Relaxed structures from a DFT study of SiCl4 adsorbed on Si-terminated tetragonal MoSi2(112) precovered with 4.0 N(CH3)2 per nm²

They can include metastable forms and reference structures, such as a clean host or a free molecule. Learned potentials proposed many of the starting structures, and made any amorphous part.

A slab (C10Cl4H30Mo24N5Si61), relaxed in rev-vdW-DF2 with the first 48 atoms held:
134
Lattice="12.8556 0 0 -3.222 9.6417 0 0 0 30" pbc="T T F"
Si 3.178 3.18 6
Si 9.606 3.18 6
Si -0.039 6.394 6
Si 6.389 6.394 6
Si 3.172 9.608 6
Si 9.6 9.608 6
Si 5.609 2.397 6.673
Si 12.036 2.397 6.673
Si 2.392 5.611 6.673
Si 8.82 5.611 6.673
Si -0.825 8.825 6.673
Si 5.603 8.825 6.673
Mo 1.581 1.583 7.321
Mo 8.009 1.583 7.321
Mo 4.793 4.797 7.321
Mo 11.22 4.797 7.321
Mo 1.576 8.011 7.321
Mo 8.004 8.011 7.321
Si 3.982 0.769 7.968
Si 10.41 0.769 7.968
Si 0.765 3.983 7.968
Si 7.193 3.983 7.968
Si 3.977 7.197 7.968
Si 10.404 7.197 7.968
Si 3.196 3.199 8.641
Si 9.624 3.199 8.641
Si -0.02 6.413 8.641
Si 6.407 6.413 8.641
Si 3.191 9.627 8.641
Si 9.619 9.627 8.641
Mo 5.597 2.385 9.289
Mo 12.024 2.385 9.289
Mo 2.38 5.599 9.289
Mo 8.808 5.599 9.289
Mo -0.836 8.813 9.289
Mo 5.591 8.813 9.289
Si 1.57 1.571 9.937
Si 7.997 1.571 9.937
Si 4.781 4.785 9.937
Si 11.209 4.785 9.937
Si 1.564 7.999 9.937
Si 7.992 7.999 9.937
Si 4 0.787 10.609
Si 10.428 0.787 10.609
Si 0.784 4.001 10.609
Si 7.212 4.001 10.609
Si 3.995 7.215 10.609
Si 10.423 7.215 10.609
Mo 9.624 3.192 11.248
Mo 6.402 6.412 11.24
Mo 3.192 9.623 11.247
Mo 3.198 3.199 11.253
Mo -0.019 6.413 11.257
Mo 9.614 9.63 11.264
Si 5.617 8.831 11.84
Si 5.621 2.392 11.866
Si 12.035 2.411 11.871
Si 2.39 5.617 11.861
Si 8.834 5.618 11.863
Si -0.822 8.832 11.874
Si 4.787 4.792 12.731
Si 1.574 8.002 12.749
Si 1.588 1.577 12.758
Si 7.988 1.587 12.751
Si 11.207 4.781 12.801
Si 8.002 8.004 12.758
Mo 4.014 0.792 13.131
Mo 0.807 4.015 13.149
Mo 7.224 4.024 13.126
Mo 4.007 7.221 13.144
Mo 10.421 7.217 13.134
Mo 10.44 0.805 13.158
Si 3.183 3.148 13.833
Si 9.576 3.171 13.837
Si -0.047 6.375 13.835
Si 6.368 6.379 13.815
Si 3.125 9.605 13.847
Si 9.632 9.592 13.847
Si 5.601 8.899 14.284
Si -0.682 2.399 14.488
Si 5.604 2.566 14.463
Si 2.524 5.587 14.483
Si 8.8 5.736 14.488
Si -0.659 8.758 14.504
N 5.743 2.368 16.199
H 7.854 2.47 16.15
N 11.942 2.453 16.229
N 2.641 5.539 16.218
N 8.652 5.865 16.215
H -0.763 4.561 16.265
H 3.885 7.231 16.304
H 10.297 7.165 16.348
N -0.665 8.786 16.26
H 1.427 0.928 16.372
H 6.906 4.688 16.382
H 11.509 0.4 16.472
H 3.697 2.021 16.53
H 1.497 3.781 16.451
H 0.616 7.122 16.469
H 7.197 0.905 16.711
C 7.046 2.007 16.736
C -1.235 3.742 16.828
H 10.524 3.92 16.824
C 11.269 1.371 16.927
H 10.166 1.492 16.899
C 1.792 0.116 17.018
H 4.753 0.646 16.953
C 4.671 1.753 16.959
C 7.591 5.275 17.008
C 3.49 6.448 16.966
C 9.528 6.717 16.993
C 2.053 4.51 17.057
C 0.045 7.831 17.087
H 4.346 5.909 17.419
H 7.005 6.062 17.52
H 8.955 7.534 17.477
H -2.31 9.292 17.506
H 2.841 3.973 17.62
H -0.645 7.253 17.734
H 2.409 0.567 17.818
H 7.135 2.338 17.787
H 8.006 4.611 17.792
H 1.359 4.953 17.798
H 10.028 6.144 17.8
H 2.925 6.933 17.785
H 0.765 8.347 17.755
H -0.884 3.782 17.876
H 11.582 1.35 17.988
H 4.702 2.097 18.01
Cl 5.913 8.626 18.183
Cl 3.139 9.352 19.871
Si 5.176 9.379 19.923
Cl 9.045 1.655 20.163
Cl 5.83 8.242 21.48

A slab (C10Cl4H30Mo24N5Si61), relaxed in rev-vdW-DF2 with the first 48 atoms held:
134
Lattice="12.8556 0 0 -3.222 9.6417 0 0 0 30" pbc="T T F"
Si 3.178 3.18 6
Si 9.606 3.18 6
Si -0.039 6.394 6
Si 6.389 6.394 6
Si 3.172 9.608 6
Si 9.6 9.608 6
Si 5.609 2.397 6.673
Si 12.036 2.397 6.673
Si 2.392 5.611 6.673
Si 8.82 5.611 6.673
Si -0.825 8.825 6.673
Si 5.603 8.825 6.673
Mo 1.581 1.583 7.321
Mo 8.009 1.583 7.321
Mo 4.793 4.797 7.321
Mo 11.22 4.797 7.321
Mo 1.576 8.011 7.321
Mo 8.004 8.011 7.321
Si 3.982 0.769 7.968
Si 10.41 0.769 7.968
Si 0.765 3.983 7.968
Si 7.193 3.983 7.968
Si 3.977 7.197 7.968
Si 10.404 7.197 7.968
Si 3.196 3.199 8.641
Si 9.624 3.199 8.641
Si -0.02 6.413 8.641
Si 6.407 6.413 8.641
Si 3.191 9.627 8.641
Si 9.619 9.627 8.641
Mo 5.597 2.385 9.289
Mo 12.024 2.385 9.289
Mo 2.38 5.599 9.289
Mo 8.808 5.599 9.289
Mo -0.836 8.813 9.289
Mo 5.591 8.813 9.289
Si 1.57 1.571 9.937
Si 7.997 1.571 9.937
Si 4.781 4.785 9.937
Si 11.209 4.785 9.937
Si 1.564 7.999 9.937
Si 7.992 7.999 9.937
Si 4 0.787 10.609
Si 10.428 0.787 10.609
Si 0.784 4.001 10.609
Si 7.212 4.001 10.609
Si 3.995 7.215 10.609
Si 10.423 7.215 10.609
Mo 9.624 3.192 11.249
Mo 6.402 6.412 11.24
Mo 3.192 9.623 11.247
Mo 3.199 3.198 11.252
Mo -0.019 6.414 11.257
Mo 9.614 9.63 11.265
Si 5.617 8.831 11.839
Si 5.621 2.392 11.866
Si 12.036 2.411 11.87
Si 2.39 5.617 11.86
Si 8.834 5.618 11.863
Si -0.823 8.832 11.875
Si 4.787 4.792 12.731
Si 1.575 8.002 12.748
Si 1.588 1.577 12.761
Si 7.988 1.587 12.752
Si 11.207 4.781 12.801
Si 8.002 8.004 12.758
Mo 4.015 0.792 13.131
Mo 0.808 4.015 13.145
Mo 7.224 4.024 13.127
Mo 4.006 7.22 13.144
Mo 10.421 7.217 13.134
Mo 10.441 0.806 13.16
Si 3.186 3.147 13.833
Si 9.577 3.172 13.837
Si -0.046 6.374 13.833
Si 6.368 6.378 13.816
Si 3.127 9.603 13.845
Si 9.632 9.592 13.849
Si 5.608 8.893 14.281
Si -0.683 2.409 14.486
Si 5.615 2.555 14.467
Si 2.525 5.579 14.48
Si 8.799 5.738 14.49
Si -0.654 8.753 14.505
N 5.759 2.349 16.204
H 7.868 2.48 16.154
N 11.959 2.487 16.228
H -0.694 4.591 16.244
N 2.646 5.529 16.214
N 8.646 5.87 16.216
H 3.837 7.257 16.295
N -0.667 8.776 16.262
H 1.436 0.926 16.369
H 6.907 4.682 16.384
H 10.283 7.18 16.35
H 11.484 0.447 16.492
H 3.72 1.955 16.528
H 1.55 3.74 16.455
H 0.602 7.103 16.476
H 7.231 0.898 16.689
C 7.067 1.996 16.733
C -1.186 3.789 16.815
H 10.577 3.993 16.811
H 4.803 0.597 16.934
C 11.272 1.427 16.944
H 10.171 1.574 16.929
C 1.794 0.111 17.017
C 4.699 1.702 16.954
C 7.592 5.268 17.012
C 3.488 6.45 16.953
C 9.517 6.727 16.995
C 2.111 4.472 17.054
C 0.037 7.819 17.092
H 4.374 5.93 17.37
H 7.004 6.049 17.53
H 8.938 7.54 17.479
H -2.313 9.294 17.5
H 2.93 3.946 17.58
H -0.657 7.248 17.74
H 2.41 0.558 17.82
H 7.155 2.308 17.791
H 8.015 4.601 17.788
H 1.433 4.887 17.825
H 10.02 6.157 17.802
H 2.93 6.9 17.797
H 0.762 8.331 17.757
H -0.832 3.829 17.862
H 11.598 1.405 18.001
H 4.722 2.034 18.01
Cl 5.941 8.672 17.955
Si 5.21 8.609 19.853
Cl 3.28 9.267 19.862
Cl 5.281 6.694 20.543
Cl 9.562 0.171 21.046

A slab (C10Cl4H30Mo24N5Si61), relaxed in rev-vdW-DF2 with the first 48 atoms held:
134
Lattice="12.8556 0 0 -3.222 9.6417 0 0 0 30" pbc="T T F"
Si 3.178 3.18 6
Si 9.606 3.18 6
Si -0.039 6.394 6
Si 6.389 6.394 6
Si 3.172 9.608 6
Si 9.6 9.608 6
Si 5.609 2.397 6.673
Si 12.036 2.397 6.673
Si 2.392 5.611 6.673
Si 8.82 5.611 6.673
Si -0.825 8.825 6.673
Si 5.603 8.825 6.673
Mo 1.581 1.583 7.321
Mo 8.009 1.583 7.321
Mo 4.793 4.797 7.321
Mo 11.22 4.797 7.321
Mo 1.576 8.011 7.321
Mo 8.004 8.011 7.321
Si 3.982 0.769 7.968
Si 10.41 0.769 7.968
Si 0.765 3.983 7.968
Si 7.193 3.983 7.968
Si 3.977 7.197 7.968
Si 10.404 7.197 7.968
Si 3.196 3.199 8.641
Si 9.624 3.199 8.641
Si -0.02 6.413 8.641
Si 6.407 6.413 8.641
Si 3.191 9.627 8.641
Si 9.619 9.627 8.641
Mo 5.597 2.385 9.289
Mo 12.024 2.385 9.289
Mo 2.38 5.599 9.289
Mo 8.808 5.599 9.289
Mo -0.836 8.813 9.289
Mo 5.591 8.813 9.289
Si 1.57 1.571 9.937
Si 7.997 1.571 9.937
Si 4.781 4.785 9.937
Si 11.209 4.785 9.937
Si 1.564 7.999 9.937
Si 7.992 7.999 9.937
Si 4 0.787 10.609
Si 10.428 0.787 10.609
Si 0.784 4.001 10.609
Si 7.212 4.001 10.609
Si 3.995 7.215 10.609
Si 10.423 7.215 10.609
Mo 9.624 3.192 11.249
Mo 6.401 6.412 11.237
Mo 3.192 9.624 11.247
Mo 3.198 3.198 11.253
Mo -0.019 6.413 11.258
Mo 9.614 9.629 11.265
Si 5.617 8.832 11.842
Si 5.62 2.393 11.865
Si 12.036 2.41 11.871
Si 2.39 5.617 11.862
Si 8.833 5.62 11.86
Si -0.822 8.832 11.877
Si 4.785 4.791 12.733
Si 1.576 8.003 12.749
Si 1.588 1.577 12.762
Si 7.988 1.586 12.753
Si 11.21 4.782 12.796
Si 8.003 8.003 12.759
Mo 4.017 0.794 13.134
Mo 0.807 4.014 13.149
Mo 7.223 4.025 13.121
Mo 4.007 7.222 13.144
Mo 10.422 7.214 13.133
Mo 10.441 0.805 13.161
Si 3.187 3.147 13.834
Si 9.577 3.172 13.834
Si -0.044 6.373 13.835
Si 6.37 6.379 13.809
Si 3.13 9.604 13.846
Si 9.633 9.589 13.849
Si 5.614 8.887 14.289
Si -0.684 2.401 14.492
Si 5.626 2.552 14.465
Si 2.535 5.577 14.484
Si 8.801 5.717 14.48
Si -0.655 8.752 14.507
N 5.783 2.363 16.202
N 11.948 2.462 16.232
H 7.867 2.716 16.184
N 2.659 5.531 16.22
N 8.634 5.861 16.207
H -0.642 4.558 16.274
H 10.348 7.069 16.343
H 3.793 7.3 16.311
N -0.672 8.774 16.264
H 1.426 0.922 16.369
H 6.802 4.815 16.367
H 11.435 0.427 16.479
H 3.787 1.793 16.514
H 1.619 3.708 16.452
H 0.587 7.093 16.482
H 7.394 1.07 16.693
C 7.115 2.145 16.747
C -1.15 3.764 16.843
H 4.979 0.536 16.935
C 11.248 1.406 16.944
C 4.779 1.629 16.949
H 10.15 1.573 16.944
H 10.62 4.002 16.859
C 1.79 0.11 17.018
C 7.456 5.47 16.959
C 3.471 6.477 16.964
C 9.499 6.746 16.961
C 2.182 4.439 17.05
C 0.028 7.816 17.096
H 6.871 6.363 17.255
H 8.948 7.65 17.293
H 4.374 5.986 17.378
H 3.032 3.92 17.534
H -2.314 9.292 17.508
H -0.67 7.251 17.748
H 2.408 0.562 17.817
H 7.155 2.453 17.808
H 2.901 6.903 17.812
H 0.756 8.325 17.759
H -0.779 3.779 17.884
H 1.52 4.817 17.854
H 7.742 4.935 17.885
H 9.884 6.243 17.87
H 11.586 1.367 17.996
H 4.767 1.963 18.003
Cl 5.642 8.865 18.381
Si 6.252 8.123 20.175
Cl 5.708 6.166 20.333
Cl 8.278 8.279 20.321
Cl 5.381 9.189 21.676

A slab (C10Cl4H30Mo24N5Si61), relaxed in rev-vdW-DF2 with the first 48 atoms held:
134
Lattice="12.8556 0 0 -3.222 9.6417 0 0 0 30" pbc="T T F"
Si 3.178 3.18 6
Si 9.606 3.18 6
Si -0.039 6.394 6
Si 6.389 6.394 6
Si 3.172 9.608 6
Si 9.6 9.608 6
Si 5.609 2.397 6.673
Si 12.036 2.397 6.673
Si 2.392 5.611 6.673
Si 8.82 5.611 6.673
Si -0.825 8.825 6.673
Si 5.603 8.825 6.673
Mo 1.581 1.583 7.321
Mo 8.009 1.583 7.321
Mo 4.793 4.797 7.321
Mo 11.22 4.797 7.321
Mo 1.576 8.011 7.321
Mo 8.004 8.011 7.321
Si 3.982 0.769 7.968
Si 10.41 0.769 7.968
Si 0.765 3.983 7.968
Si 7.193 3.983 7.968
Si 3.977 7.197 7.968
Si 10.404 7.197 7.968
Si 3.196 3.199 8.641
Si 9.624 3.199 8.641
Si -0.02 6.413 8.641
Si 6.407 6.413 8.641
Si 3.191 9.627 8.641
Si 9.619 9.627 8.641
Mo 5.597 2.385 9.289
Mo 12.024 2.385 9.289
Mo 2.38 5.599 9.289
Mo 8.808 5.599 9.289
Mo -0.836 8.813 9.289
Mo 5.591 8.813 9.289
Si 1.57 1.571 9.937
Si 7.997 1.571 9.937
Si 4.781 4.785 9.937
Si 11.209 4.785 9.937
Si 1.564 7.999 9.937
Si 7.992 7.999 9.937
Si 4 0.787 10.609
Si 10.428 0.787 10.609
Si 0.784 4.001 10.609
Si 7.212 4.001 10.609
Si 3.995 7.215 10.609
Si 10.423 7.215 10.609
Mo 9.624 3.192 11.249
Mo 6.401 6.412 11.237
Mo 3.192 9.624 11.248
Mo 3.198 3.198 11.252
Mo -0.019 6.414 11.258
Mo 9.614 9.629 11.265
Si 5.617 8.832 11.842
Si 5.62 2.393 11.864
Si 12.036 2.41 11.871
Si 2.39 5.617 11.862
Si 8.833 5.619 11.861
Si -0.822 8.832 11.877
Si 4.785 4.791 12.733
Si 1.576 8.004 12.748
Si 1.588 1.577 12.762
Si 7.988 1.586 12.753
Si 11.21 4.782 12.797
Si 8.004 8.004 12.758
Mo 4.017 0.795 13.135
Mo 0.807 4.014 13.148
Mo 7.222 4.026 13.12
Mo 4.006 7.222 13.144
Mo 10.422 7.214 13.134
Mo 10.441 0.806 13.161
Si 3.186 3.147 13.833
Si 9.577 3.173 13.834
Si -0.044 6.373 13.835
Si 6.369 6.381 13.807
Si 3.13 9.604 13.847
Si 9.633 9.589 13.85
Si 5.611 8.89 14.29
Si -0.683 2.401 14.491
Si 5.628 2.554 14.465
Si 2.536 5.574 14.484
Si 8.792 5.724 14.482
Si -0.655 8.752 14.508
N 5.792 2.367 16.201
N 11.954 2.463 16.231
H 7.86 2.807 16.19
N 2.661 5.524 16.22
N 8.625 5.871 16.209
H -0.615 4.556 16.276
H 10.37 7.034 16.346
H 3.765 7.312 16.318
N -0.671 8.777 16.264
H 1.431 0.928 16.365
H 1.647 3.686 16.447
H 6.763 4.877 16.371
H 11.425 0.433 16.477
H 3.82 1.715 16.506
H 0.584 7.093 16.486
H 7.455 1.14 16.684
C 7.131 2.201 16.747
C -1.129 3.767 16.845
H 5.062 0.508 16.93
C 11.249 1.412 16.945
C 4.817 1.592 16.944
H 10.644 4.014 16.864
C 1.79 0.116 17.015
H 10.152 1.589 16.951
C 2.213 4.415 17.044
C 7.431 5.523 16.958
C 3.463 6.477 16.966
C 9.512 6.735 16.964
C 0.027 7.82 17.098
H 6.868 6.437 17.236
H 8.985 7.654 17.291
H 4.378 5.999 17.368
H 3.08 3.898 17.502
H -2.317 9.3 17.502
H 2.407 0.566 17.816
H 7.155 2.501 17.81
H 2.893 6.884 17.823
H -0.67 7.259 17.753
H 0.758 8.331 17.758
H -0.755 3.777 17.884
H 1.564 4.773 17.866
H 7.694 4.995 17.894
H 9.882 6.224 17.875
H 11.592 1.368 17.995
H 4.788 1.924 17.999
Cl 5.596 8.908 18.377
Si 6.212 8.168 20.17
Cl 5.637 6.221 20.344
Cl 8.242 8.29 20.294
Cl 5.375 9.258 21.672

A slab (C10Cl4H30Mo24N5Si61), relaxed in rev-vdW-DF2 with the first 48 atoms held:
134
Lattice="12.8556 0 0 -3.222 9.6417 0 0 0 30" pbc="T T F"
Si 3.178 3.18 6
Si 9.606 3.18 6
Si -0.039 6.394 6
Si 6.389 6.394 6
Si 3.172 9.608 6
Si 9.6 9.608 6
Si 5.609 2.397 6.673
Si 12.036 2.397 6.673
Si 2.392 5.611 6.673
Si 8.82 5.611 6.673
Si -0.825 8.825 6.673
Si 5.603 8.825 6.673
Mo 1.581 1.583 7.321
Mo 8.009 1.583 7.321
Mo 4.793 4.797 7.321
Mo 11.22 4.797 7.321
Mo 1.576 8.011 7.321
Mo 8.004 8.011 7.321
Si 3.982 0.769 7.968
Si 10.41 0.769 7.968
Si 0.765 3.983 7.968
Si 7.193 3.983 7.968
Si 3.977 7.197 7.968
Si 10.404 7.197 7.968
Si 3.196 3.199 8.641
Si 9.624 3.199 8.641
Si -0.02 6.413 8.641
Si 6.407 6.413 8.641
Si 3.191 9.627 8.641
Si 9.619 9.627 8.641
Mo 5.597 2.385 9.289
Mo 12.024 2.385 9.289
Mo 2.38 5.599 9.289
Mo 8.808 5.599 9.289
Mo -0.836 8.813 9.289
Mo 5.591 8.813 9.289
Si 1.57 1.571 9.937
Si 7.997 1.571 9.937
Si 4.781 4.785 9.937
Si 11.209 4.785 9.937
Si 1.564 7.999 9.937
Si 7.992 7.999 9.937
Si 4 0.787 10.609
Si 10.428 0.787 10.609
Si 0.784 4.001 10.609
Si 7.212 4.001 10.609
Si 3.995 7.215 10.609
Si 10.423 7.215 10.609
Mo 9.624 3.192 11.248
Mo 6.401 6.412 11.237
Mo 3.192 9.624 11.247
Mo 3.197 3.199 11.254
Mo -0.019 6.413 11.258
Mo 9.614 9.63 11.264
Si 5.617 8.831 11.84
Si 5.62 2.394 11.865
Si 12.036 2.411 11.873
Si 2.389 5.616 11.863
Si 8.834 5.618 11.862
Si -0.823 8.833 11.874
Si 7.988 1.587 12.75
Si 4.786 4.791 12.733
Si 1.575 8.002 12.748
Si 1.588 1.577 12.765
Si 11.208 4.783 12.798
Si 8.003 8.004 12.755
Mo 4.017 0.795 13.132
Mo 7.223 4.025 13.123
Mo 4.007 7.222 13.143
Mo 10.422 7.216 13.133
Mo 10.439 0.805 13.157
Mo 0.806 4.014 13.153
Si 3.187 3.148 13.835
Si 9.576 3.174 13.835
Si -0.046 6.371 13.837
Si 6.366 6.382 13.807
Si 3.128 9.605 13.845
Si 9.632 9.59 13.848
Si 5.601 8.901 14.285
Si -0.692 2.395 14.497
Si 5.627 2.549 14.47
Si 2.542 5.582 14.487
Si 8.782 5.744 14.483
Si -0.642 8.749 14.497
N 5.775 2.37 16.208
N 11.927 2.435 16.237
H 7.868 2.656 16.184
N 2.658 5.537 16.223
N 8.616 5.898 16.209
H 1.497 0.961 16.348
H -0.752 4.54 16.284
H 10.32 7.12 16.327
H 3.887 7.242 16.324
N -0.641 8.791 16.251
H 1.537 3.763 16.436
H 6.787 4.85 16.38
H 11.501 0.38 16.474
H 3.756 1.893 16.528
H 0.655 7.142 16.474
H 7.346 1.05 16.77
C 7.097 2.134 16.77
C 11.277 1.346 16.948
C -1.219 3.723 16.855
H 10.542 3.915 16.884
C 1.809 0.126 16.994
H 4.894 0.602 16.995
H 10.172 1.465 16.962
C 4.74 1.702 16.973
C 7.46 5.479 16.98
C 3.482 6.461 16.983
C 9.512 6.745 16.97
C 2.087 4.489 17.051
C 0.03 7.813 17.082
H 6.89 6.362 17.334
H 8.967 7.616 17.39
H -2.329 9.322 17.43
H 4.33 5.932 17.462
H 2.884 3.953 17.602
H -0.685 7.191 17.658
H 2.402 0.541 17.831
H 7.142 2.492 17.814
H 1.389 4.911 17.799
H 9.954 6.193 17.821
H 2.892 6.949 17.783
H 0.69 8.314 17.818
H -0.838 3.752 17.893
H 7.77 4.903 17.873
H 11.63 1.315 17.996
H 4.736 2.072 18.015
Cl -2.181 8.103 20.425
Cl 10.384 4.79 20.486
Cl 0.541 6.192 20.468
Si -1.373 6.377 21.138
Cl -1.379 6.415 23.172
